MgHgS2 (space group P4/mmm), (110) surface, 13.6 Å film
functional: DFT (PBE)
electronic density of states near the Fermi level (within about 0.2 eV): 0.207 states/eV per atom

PbCdTe2 (space group P1), neutral cadmium vacancy (VCd) (site 3 of 3), 24-atom simulation cell, with respect to the elemental phases
functional: DFT (PBE)
remark: doubtful: it includes the strain energy of another functional's geometry
E_f: 1.28 eV

ScSbSeTe2 (space group R3m), freestanding sheet, 1 ML
functional: DFT-LDA
remark: doubtful
ionization energy: 5.86 eV

HfZrVN3 (space group P3m1), (11-20) facet, film 9.5 angstroms in thickness
functional: DFT (r2SCAN)
remark: doubtful
electron work function: 3.16 eV